DFT results

Formula  Space group  Case  Theory  Remark  Result
CoSi (cobalt monosilicide)  #198  free-standing 1.21 nm diameter [100] nanowire, 48 atoms per unit cell, composition Co24Si24  r2SCAN  magnetic here, unlike the bulk, perhaps spuriously  average bond length change upon relaxation from the ideal cut -0.7 %; maximum transverse internuclear separation d_max in the wire 11.3 angstrom
amorphous Si3N4 with 4.3 NH2 and 4.3 NH per nm²  -  reaction N-H* + Ru(tmm)(CO)3 → N-Ru(CO)3(tmm·H)* (Ru(tmm)(CO)3 = tricarbonyl(trimethylenemethane)ruthenium) at a full inhibitor layer of hexafluoroacetylacetone (enol) (bound by Hhfac + NH2* → C5HO2F6* + NH3; 1.7 per nm²), 1.16 nm² cell  r2SCAN+rVV10  not checked against measurements; from a constrained structure, not a true saddle; its edge-sharing tetrahedra may be unusually reactive; one patch of a glass that a learned potential made; the slab has a lower form  transition-state energy referenced to the reactants at infinite separation 2.29 eV; energy barrier with respect to the adsorbed state 2.85 eV; shift of the transition-state energy by the inhibitor, inhibited less uninhibited surface, each at its best site 1.92 eV
Si-Si bond oxidation in an aqueous medium with HO2⁻ as the oxidant (silicon represented by a SiH(OH)2-SiH3 cluster)  -  3 more waters included explicitly, 1 mol dm⁻³ etchant, oxidation proceeds stepwise  PBE0-D3(BJ)/SMD//B3LYP-D4  this method missed its lab check  ΔG of the reactant complex vs. separated reactants (25 °C) -19.2 kJ mol⁻¹; ΔG‡(TS1) vs. separated reactants (Si–O formation, 25 °C) 16.6 kJ mol⁻¹; ΔG(INT) vs. separated reactants (adduct, 25 °C) -2.0 kJ mol⁻¹; G_rel of TS2 (Si–O formation + Si–Si scission + O–O scission + H transfer, 25 °C, zero at isolated reactants) 9.5 kJ mol⁻¹; relative free energy of the product complex (PC) at 25 °C, with the sum of the isolated reactants set to zero -535.7 kJ mol⁻¹
barium rhodium silicide (BaRh2Si2)  #14  r2SCAN-relaxed structure, b < c < a  r2SCAN + Boltzmann transport with a constant relaxation time  this method missed its lab check on Hall coefficients for a constant mean free path; the mean Hall coefficient's sign depends on the scattering that is assumed; so anisotropic that a polycrystal's value can lie far from the mean  low-field ordinary Hall constant at 295 K, averaged over field directions (positive if hole-like) -1.63 ×10⁻¹⁰ m³/C
gaseous Co(EtCp)2  -  name: bis(ethylcyclopentadienyl)cobalt  ωB97M-V//ωB97X-D3(BJ)  -  weight of Co-centered 3d orbitals in the relaxed anion's excess-electron orbital 89 %; weight of C-centered 2p orbitals in the relaxed anion's excess-electron orbital 9 %; √⟨r²⟩ of the excess-electron orbital at the anion's equilibrium structure 1.1 angstrom
amorphous 2:1:2 indium-gallium-zinc oxide  -  In atom (with a share of the trapped electrons; neighbours O at 2.10, 2.12, 2.12 and 2.64 Å; nearest metal In at 2.88 Å; 3.46 Å from the defect) at an O vacancy holding one H (charge -1; as H on metal; the missing O was bonded to 2 In, 1 Ga and 1 Zn; nearest metals Zn at 1.9 Å, In at 2.0 Å, In at 2.5 Å, Ga at 2.6 Å and Zn at 3.2 Å)  LAK on r2SCAN geometries  such values missed their lab check, which had only other elements; a learned potential made the glass; metals trap two of the electrons, and in HSE06 such forms are almost never as stable as charge +1  nuclear quadrupole interaction constant C_Q(¹¹⁵In) 187 MHz; quadrupolar asymmetry parameter η_Q 0.86
Si monovacancy on B20 RhSi(111) with Si termination  -  unreconstructed surface, lowest-energy termination  r2SCAN  not checked against measurements; this ideal face wouldn't be stable in equilibrium  effective formation energy at 300 °C relative to the stoichiometric bulk crystal 0.42 eV
thermal (plasma-free) ALD of Ru on Ru(0001), RuCl4 + HCHO chemistry  -  doses: 10 Pa for 2 s then 100 Pa for 10 s, with 5 s purges  a mean-field microkinetic model on rev-vdW-DF2 (worse than guessing on published processes)  this model missed its lab check; by-products leave only because the model's crowding weakens their binding; unlimited, CVD-like growth from an endless supply of gas, with solid C favoured; the outcome rests on a by-product's vapour pressure, which is very unsure  net Ru gain per ALD cycle at a substrate temperature of 400 °C 37 atoms/nm²
Ge-Sn oxidation reaction of GeH2(OH)-SnH3 (a molecular model of GeSn) with aqueous peroxyacetic acid  -  oxidation by a one-step mechanism, 1 mol dm⁻³ etchant, 3 explicit water molecules added  B3LYP-D4/C-PCM  this method missed its lab check; B3LYP-D4 and ωB97M-V disagree, so the saddle may be misplaced  Gibbs free energy increase at 25 °C between the two points that define the ωB97M-V barrier 92.1 kJ mol⁻¹
amorphous InGaZnO4 with a low mass density of 5.53 g cm⁻³  -  O atom (bonded to 3 In and 1 Zn; 3.78 Å from the defect) at interstitial H (charge +1; as a hydroxyl; nearest metals Zn at 2.4 Å, In at 2.6 Å, In at 2.7 Å, Ga at 2.9 Å and In at 3.4 Å)  r2SCAN  such values missed their lab check; a learned potential made the glass; includes a lasting rearrangement of the glass  ¹⁷O C_Q 2.11 MHz; quadrupolar asymmetry parameter η_Q 0.63
bimolecular gas-phase abstraction step CF3 + SiH2Cl2 → CHF3 + SiHCl2  -  -  ωB97X-D3(BJ)  -  interatomic distance R(C-H) of the newly created bond in the second product 1.10 angstrom; BO_Mayer(C–H) of the new bond in product 2 0.99; partial atomic charge of carbon in the second product (Hirshfeld method) 0.21 e
amorphous 3:1:2 indium-gallium-zinc oxide  -  O atom (neighbours Zn at 1.79 Å (which has 3 O), In at 2.06 Å (5 O), In at 2.06 Å (5 O); 3.19 Å from the defect) at an O vacancy (charge +2; the missing O was bonded to 2 In, 1 Ga and 1 Zn; nearest metals In at 2.1 Å, In at 2.3 Å, Ga at 2.4 Å, Zn at 2.9 Å and Ga at 3.3 Å)  r2SCAN  not checked against measurements; a learned potential made the glass; includes a lasting rearrangement of the glass; without the cell's charged background, about 0.2 eV higher per unit of positive charge; with the core hole its sign may differ  O 1s binding energy shift without final-state effects, relative to the O average in the defect-free film 0.07 eV; O 1s binding energy shift in the initial-state approximation, relative to the same atom without the defect 0.74 eV
gaseous GaI  -  name: gallium monoiodide  r2SCAN-D4//ωB97X-D3(BJ)  not checked against measurements  EA_ad 0.61 eV
TaCl5 on the pristine trigonal α-quartz SiO2 (0001) surface closed by siloxane bridges  -  molecularly adsorbed at 0.70 per nm²  ωB97M-V//r2SCAN+rVV10  not checked against measurements  energy of adsorption, negative when adsorption is favorable -0.49 eV
amorphous Al2O3 with 7.2 OH per nm²  -  reaction C2H3O2* + H2O → AcOH + OH* at a full inhibitor layer of acetic acid (bound by AcOH + OH* → C2H3O2* + H2O; 5.4 per nm²), 1.11 nm² cell, gas at 10 Pa  transition-state theory on ωB97M-V//r2SCAN+rVV10  r2SCAN+rVV10 missed its lab check on layers' densities and losses; a higher saddle may lie on the way; one patch of a glass that a learned potential made; the loss may only thin the layer; the slab has a lower form; the top comes before the co-reactant splits; with estimated vibrations  log10 of the net rate per site in s⁻¹ at 150 °C, ignoring competing reactions -7.8; log10 of the net rate per site in s⁻¹ at 250 °C, ignoring competing reactions -5.2; log10 of the net rate per site in s⁻¹ at 350 °C, ignoring competing reactions -4.0; log10 of the net rate per site in s⁻¹ at 450 °C, ignoring competing reactions -3.3
MoSe2(1L)/In2S3(1L) stack (polar In2S3, α-In2Se3 prototype)  -  2×2 MoSe2 on the tetrahedral side of a √3×√3 polar layer strained to match, 30° twist, P toward MoSe2  optB86b-vdW  not checked against measurements  vacuum-aligned VBM (upper-side vacuum) -5.486 eV; vacuum-aligned CBM (top-side vacuum reference) -4.248 eV
bare CoSi2(111) with the surface stacking sequence Si/Co/Si  -  reaction MoO2Cl2 → MoO2Cl* + Cl*, 1.10 nm² supercell  r2SCAN+rVV10  not checked against measurements; other bonds change too  E(adsorbed products) − E(separated reactants) -3.38 eV
amorphous gallium-zinc oxide (2:1 Ga:Zn)  -  O atom (neighbours Ga at 1.84 Å (which has 4 O), Zn at 1.96 Å (4 O), Zn at 2.05 Å (4 O); 5.2 Å from the defect) at an O vacancy (charge +1; the missing O was bonded to 3 Ga; nearest metals Ga at 1.5 Å, Ga at 2.2 Å, Ga at 2.6 Å, Zn at 3.3 Å and Ga at 3.3 Å)  HSE06 on r2SCAN geometries  not checked against measurements; a learned potential made the glass; this form is never the stable one in HSE06  one-third of the trace of the ¹⁷O hyperfine tensor -67.0 MHz; ¹⁷O hyperfine principal value (smallest in magnitude) -56.5 MHz; intermediate-magnitude principal value of the ¹⁷O hyperfine tensor -56.7 MHz; principal ¹⁷O hyperfine coupling constant of largest magnitude -87.9 MHz
amorphous 1:1:4 indium-gallium-zinc oxide  -  O atom (bonded to 1 Ga and 2 Zn; 2.91 Å from the defect) at an O vacancy holding two H (charge +2; as one H on metal and a hydroxyl; the missing O was bonded to 2 Ga and 1 Zn; nearest metals Ga at 1.8 Å, Zn at 1.9 Å, Ga at 2.0 Å, Ga at 3.2 Å and Ga at 3.4 Å)  r2SCAN  not checked against measurements; a learned potential made the glass; without the cell's charged background, about 0.2 eV higher per unit of positive charge; with the core hole its sign may differ  O 1s binding energy shift without final-state effects, relative to the O average in the defect-free film -0.02 eV; O 1s binding energy shift in the initial-state approximation, relative to the same atom without the defect 0.32 eV
GaN (gallium nitride)  -  F–O defect pair (F(i)–O(N)), charge +1, spin 1/2, about C1 symmetry, nucleus: F with 1 Ga at 1.84 Å, part of the defect, 2.18 Å from the atom with the most spin  HSE06  this charge is never the stable one; in a test radical the isotropic part was over 25% off the all-electron value  a_iso(¹⁹F) 301 MHz; anisotropic ¹⁹F hyperfine constant b (A∥ = a + 2b) 118 MHz
reaction chd* → cyclo[CH2CHCHCHCHCH]* + H* on Si-terminated TiSi(210) (axes b < c < a)  -  chd: 1,3-cyclohexadiene  RPBE//rev-vdW-DF2  -  apparent activation energy relative to the gas-phase reactant 0.91 eV
interstitial-type H defect near the boundary of non-crystalline HfO2 on non-crystalline In3GaZn2O8  -  6.3 Å from interface 1 in a-In3GaZn2O8, bonded to 1 O for q = +1 and to 2 In for q = -1  TASK  one site in one model; its depth differs with its charge; the same calculation in HSE06 missed its lab check  effective correlation energy U (negative for negative-U behavior), charge state 0 -3.64 eV
amorphous sp²-bonded BN  -  one He atom, at one cell's bottleneck, in a ring of 9 B and 9 N atoms, centred 2.19 Å from the nearest atom of the undisturbed glass, closest contact He to N 2.30 Å, at the transition state  r2SCAN+rVV10  the glass is a bond-switching model  Bader charge on He -0.03 e; maximum displacement magnitude among the glass matrix atoms 0.13 angstrom; deformation energy of the glass 0.06 eV
zirconium antimonide (Zr2Sb)  #139  cell and coordinates from the r²SCAN meta-GGA  HSE06  -  v_F (Fermi-surface average) 5.58 ×10⁵ m/s
clean Si(001)-2×1 whose outermost atomic layer is Sb  -  neutral In atom on Si's site, 2.36 nm² surface cell  HSE06-D3(BJ)//r2SCAN+rVV10  r2SCAN+rVV10 missed its lab check; includes a rearrangement of the surface  segregation energy to the 3rd atomic layer from the 9th, under a dimer row (negative = energetically favored) 0.06 eV
zinc blende SiGe  -  H–P defect pair (H(i)–P(Si)), an ordered alloy, charge +1, spin 1/2, about C3v symmetry, nucleus: Ge with 4 Si at 2.39 to 2.40 Å, 3.62 Å from the atom with the most spin, mean of 3 alike  DD-PBE0 on HSE06 geometries  this charge is never the stable one  atomic spin population (Voronoi partitioning) 0.023 electrons
Sigma 3 (441)/(225)[1-10] asymmetrical tilt GB in TiN with the NaCl structure  -  -  RPBE  not checked against measurements  GB energy 1.258 J m-2
wurtzite-structure Zn0.67Mg0.33O with 8.33% of its cation sites occupied by Sr  -  zero external stress, random alloy modelled by one Zn28Mg16Sr4O48 SQS, no domain walls  r2SCAN  not checked against measurements  C11 180 GPa; C12 109 GPa; C13 96 GPa; C33 166 GPa; C44 39 GPa
HF adsorbed on AlN(0001), with NH2 on three in four of the top Al atoms and NH3 on the rest  -  coverage 1.00 per nm², intact  r2SCAN+rVV10  the slab has an unscreened polarization field; at best metastable, as a reacted form is lower in r2SCAN+rVV10  net charge of the adsorbed species by Bader partitioning -0.13 e; vacuum-level change caused by the adsorbate 0.78 eV
reaction AlH(Me-amd)* → Al(Me-amd)* + H* on Rh(111)  -  Me-amd: N,N'-dimethylacetamidinate  r2SCAN+rVV10//rev-vdW-DF2  this method puts whole depositions too far uphill; the slab's lower magnetic state isn't used  Δ_rE for separately adsorbed species 0.02 eV
amorphous Al2O3 on amorphous InGaZn4O7  -  O atom (bonded to 2 Al at 1.73 to 1.78 Å and 1 Zn at 1.91 Å; 2.9 Å from the defect's centre; 0.8 Å into the amorphous Al2O3 from the interface) at an O vacancy with added 2 H (charge +2; 0.1 Å into the amorphous Al2O3 from the interface) in a stack  r2SCAN ΔSCF on HSE06 geometries  atoms' shifts narrowly missed their lab check; one small model of the interface; includes a wider rearrangement of the stack; atoms move off their sites  defect-induced shift in the O 1s binding energy of the same atom 0.75 eV
a free-standing (001) film of 4 cation layers cut from tetragonal (P42/nmc) HfO2  -  indexed on a 3.6 × 3.6 × 5.2 Å cell, in-plane lattice relaxed, with areas as cut, bare  one-shot HSE06 on r2SCAN+rVV10 orbitals and geometries  not checked against measurements; the film left that phase as it relaxed, and what it became depends on the search  surface excess energy per unit area relative to the parent crystal, averaged over both sides 0.768 J m-2; ΔE_tot w.r.t. the bulk P21/c phase 460.3 meV per cation